Calculated properties

Formula	Case	Theory	Remark	Result
amorphous Si3N4 film surface with NH2 and NH site densities of 4.3 and 4.3 nm⁻², respectively	(cyclopentadienyl)tris(dimethylamido)hafnium adsorbed, 1.16 nm² slab cell, gas phase at 10 Pa	transition-state theory on optB88-vdW//r2SCAN+rVV10	not checked against measurements; a lower, reacted state exists; one patch of a glass that a learned potential made; the slab has a lower form	log10 of the fractional coverage of physisorbed or chemisorbed intact molecules in equilibrium with the gas at 250 °C, not counting reactions -3.9
bare Cu(111)	reaction [C2H4S2]H* + Ru(EtCp)2 → [C2H4S2]Ru(EtCp)* + EtCpH (Ru(EtCp)2 = bis(ethylcyclopentadienyl)ruthenium) at a full inhibitor layer of 1,2-ethanedithiol (bound by ethanedithiol → C2H5S2* + ½ H2; 6.1 per nm²), less one molecule per cell,, 1.48 nm² cell	optB88-vdW//r2SCAN+rVV10	not checked against measurements; the reference layer relaxed to a lower form	ΔE, separated reactants → adsorbed products -0.76 eV; overall reaction energy, separated reactants to separated products 1.34 eV
bare Mo(110)	reaction C12H28NSi* → CH2* + C11H26NSi* at a full inhibitor layer of (dimethylamino)dimethyl(octyl)silane (bound by SiMe2(nOct)(NMe2) → SiC12H28N* + ½ H2; 2.6 per nm²), 1.54 nm² cell	transition-state theory on optB88-vdW//r2SCAN+rVV10	r2SCAN+rVV10 missed its lab check on layers' densities and losses; an unconfirmed saddle; with estimated vibrations	forward Arrhenius activation energy at 250 °C 0.92 eV; log10(kf/s⁻¹) at 250 °C 4.6; log10 of the one-way (forward) rate per site in s⁻¹ at 250 °C, with no reverse reaction 4.6
amorphous SiO2 with 4.1 OH per nm²	reaction [C8H17O3P]H* + Ru(EtCp)2 → [C8H17O3P]Ru(EtCp)* + EtCpH (Ru(EtCp)2 = bis(ethylcyclopentadienyl)ruthenium) at a full inhibitor layer of octylphosphonic acid (bound by OctPO3H2 + OH* → PC8H18O3* + H2O; 4.1 per nm²), less one molecule per cell,, 1.45 nm² cell	r2SCAN+rVV10	not checked against measurements; one patch of a glass that a learned potential made; the reference layer relaxed to a lower form; the slab has a lower form	ΔE, separated reactants → adsorbed products 1.51 eV